Computed values

Calculations on an O atom (bonded to 2 In and 2 Zn at 1.98 to 2.24 Å) in amorphous InZnO_x (In/Zn = 1/3) (defect-free quenched configuration #6) with r2SCAN with semicore states (remark: such values missed their lab check; a learned potential made the glass) yield a ¹⁷O QCC (C_Q) of 2.85 MHz. With rev-vdW-DF2, we obtain for gaseous V(NMe2)4 (of the crystal in space group P-1, Z = 4 (primitive cell)) a total dipole moment μ_tot of 0.00 D. With HSE06 hybrid DFT, we obtain for near-interface C_O after H addition in a stack of amorphous Al2O3 on (001)-oriented bixbyite In2O3 (6.2 Å from interface 1, on the bixbyite In2O3 side) (remark: one site in one model) a net spin moment, q = +1 of 0.00 Bohr magnetons. Calculations on the etch step (*Ge)2(*SiH)Ge• + C2F6(g) → (*Ge)2(*SiH)GeF + CF3(CF2)(g) (the dangling bond taking F from C2F6) on Si0.5Ge0.5(100)-(2×1), with one H on each dimer atom (1.22 nm² cell) with RPBE//r2SCAN+rVV10 (remark: r2SCAN+rVV10 missed its lab check on barriers; one random arrangement of the alloy; semilocal DFT tends to lower or remove radicals' barriers) yield a forward barrier from the adsorbed state of 1.12 eV, a transition state energy E_TS referenced to the free reactants of 1.25 eV, a reverse activation energy relative to the adsorbed products of 0.71 eV and an overall reaction barrier, taken as the greatest climb from any state to a later one on the energy profile including desorption of 1.25 eV.